crystal & symmetry & case & theory & remark & result \\
\hline
bixbyite In₂O₃ & Ia-3 & Te-on-O substitution, M_tot = 1 μ_B at q = +5, M_tot = 0 μ_B at q = +4 & HISS + one-dimensional multiphonon theory with HSE06 coupling & one charge is never the lowest (negative U); it has rearranged away from the named sites; an unsure charge correction; from an extrapolated curve; other routes probably dominate; depends on where the coupling is taken; such values missed their lab check badly, and real capture can be far faster & direct multiphonon capture cross-section at 300 K (electron capture at charge +5) 7.3e-20 cm² \\
sinoite (Si₂N₂O) & - & antisite O on the N sublattice, M_tot = 1 μ_B at q = -2, M_tot = 0 μ_B at q = -3 & DD-r²SCAN + one-dimensional multiphonon theory with HSE06 coupling & one charge is never the lowest (negative U); one vibration describes it poorly; the repulsion is overstated; such values missed their lab check badly, and real capture can be far faster & direct multiphonon capture cross-section at 300 K (electron capture at charge -2) 5.3e-23 cm² \\
wurtzite GaN & P63mc & Al on Ga's site next to Li on Ga's site, net spin 1 μB at charge -1 and 0 μB at charge -2 & HSE06 + one-dimensional multiphonon theory & the carrier changes its orbital on the way; from an extrapolated curve; other routes probably dominate; such values missed their lab check badly, and real capture can be far faster & direct multiphonon capture cross-section at 300 K (hole capture at charge -2) 1.6e-16 cm²; direct multiphonon capture cross-section at 150 K (hole capture at charge -2) 2.1e-16 cm²; direct multiphonon capture cross-section at 450 K (hole capture at charge -2) 1.7e-16 cm²; direct multiphonon capture coefficient at 300 K (hole capture at charge -2) 1.6e-09 cm³/s; activation energy of the capture cross-section near 300 K (hole capture at charge -2) 0.00 eV \\
ordered Hf₀.₅Zr₀.₅O₂ & Pc & Rh-on-Hf substitution, spin-polarized, total moment 0 μB at charge state -3 and 1 μB at charge state -4, not the lowest-energy structure but a metastable one at charge state -3 & r²SCAN + one-dimensional multiphonon theory with HSE06 coupling & it has rearranged away from the named sites; one charge is never the lowest (negative U); the repulsion is overstated; such values missed their lab check badly, and real capture can be far faster & direct multiphonon capture cross-section at 300 K (electron capture at charge -3) 6.8e-22 cm² \\
monoclinic HfO₂ & - & N-N pair (N_O–N_O), O sites: CN = 3 to Hf, d_avg = 2.08 Å, and CN = 3 to Hf, d_avg = 2.08 Å, M = 1 μB (q = +3), 2 μB (q = +2), metastable at q = +3 & r²SCAN + one-dimensional multiphonon theory with HSE06 coupling & it has rearranged away from the named sites; the spin is unsure; from an extrapolated curve; other routes probably dominate; such values missed their lab check badly, and real capture can be far faster & direct multiphonon capture cross-section at 300 K (electron capture at charge +3) 1.4e-22 cm² \\
rhombohedral perovskite LaAlO₃ & - & Mn-on-Al substitution, M_tot = 3 μ_B at q = +1, M_tot = 4 μ_B at q = 0 & HSE06 + one-dimensional multiphonon theory & such values missed their lab check badly, and real capture can be far faster & direct multiphonon capture cross-section at 300 K (hole capture at charge 0) 3.1e-19 cm²; direct multiphonon capture cross-section at 150 K (hole capture at charge 0) 8e-20 cm²; direct multiphonon capture cross-section at 450 K (hole capture at charge 0) 1.2e-18 cm²; direct multiphonon capture coefficient at 300 K (hole capture at charge 0) 2.2e-12 cm³/s; activation energy of the capture cross-section near 300 K (hole capture at charge 0) 0.08 eV \\
4H-SiC & P63mc & Al on Si's site next to a vacancy of C, on the hexagonal site of C and the quasi-cubic site of Si, net spin 0 μB at charge +1 and 1 μB at charge 0, in a metastable form at charge +1 & HSE06 + one-dimensional multiphonon theory & other routes probably dominate; such values missed their lab check badly, and real capture can be far faster & direct multiphonon capture cross-section at 300 K (hole capture at charge 0) 2.1e-23 cm²; direct multiphonon capture cross-section at 150 K (hole capture at charge 0) 6.3e-24 cm²; direct multiphonon capture cross-section at 450 K (hole capture at charge 0) 1.1e-22 cm²; direct multiphonon capture coefficient at 300 K (hole capture at charge 0) 1.9e-16 cm³/s; activation energy of the capture cross-section near 300 K (hole capture at charge 0) 0.08 eV \\
InGaZnO4 & P2/m & Sn on Ga's site next to a vacancy of In, with its cations ordered, on the In site with 6 O neighbours at a mean 2.19 Å, net spin 2 μB at charge 0 and 1 μB at charge -1 & HISS + one-dimensional multiphonon theory with HSE06 coupling & one charge is never the lowest (negative U); the same atoms are lower as another defect; from an extrapolated curve; such values missed their lab check badly, and real capture can be far faster & direct multiphonon capture cross-section at 300 K (electron capture at charge 0) 1.4e-18 cm² \\
w-AlN & - & Ca-H pair (Ca_Al–Hᵢ), M_tot = 1 μ_B at q = -1, M_tot = 0 μ_B at q = -2 & DD-r²SCAN + one-dimensional multiphonon theory with HSE06 coupling & one charge is never the lowest (negative U); the pair isn't bound at some charges; from an extrapolated curve; other routes probably dominate; depends on where the coupling is taken; such values missed their lab check badly, and real capture can be far faster & direct multiphonon capture cross-section at 300 K (hole capture at charge -2) 1.2e-22 cm² \\
zinc blende AlAs & F-43m & Ti-on-Al substitution, M_tot = 0 μ_B at q = +1, M_tot = 1 μ_B at q = 0 & r²SCAN + one-dimensional multiphonon theory with HSE06 coupling & other routes probably dominate; such values missed their lab check badly, and real capture can be far faster & direct multiphonon capture cross-section at 300 K (hole capture at charge 0) 1e-23 cm² \\
cubic GaAs & - & Ga-vacancy pair (Ga_As–V_As), spin-polarized, total moment 0 μB at charge state +1 and 1 μB at charge state 0, not the lowest-energy structure but a metastable one at charge state 0 & DD-r²SCAN + one-dimensional multiphonon theory with HSE06 coupling & depends on where the coupling is taken; such values missed their lab check badly, and real capture can be far faster & direct multiphonon capture cross-section at 300 K (hole capture at charge 0) 1.1e-14 cm² \\
alpha-Al₂O₃ & R-3c & Zr-on-Al substitution, M_tot = 0 μ_B at q = +1, M_tot = 1 μ_B at q = 0 & HISS + one-dimensional multiphonon theory with HSE06 coupling & the carrier changes its orbital on the way; from an extrapolated curve; other routes probably dominate; depends on where the coupling is taken; such values missed their lab check badly, and real capture can be far faster & direct multiphonon capture cross-section at 300 K (electron capture at charge +1) 2.6e-17 cm² \\